Crystal & Symmetry & Case & Method & Computed band-gap energy [eV] \\
\hline
NbPdGa & I4mm, tetragonal & (1 1 0)-oriented surface, 8.2 Å film & DFT-r2SCAN & 0.00 \\
LiBa2CuP2 & P-6m2, hexagonal & (11-20)-oriented surface, 8.6 Å film & r²SCAN+D3(BJ) & 1.09 \\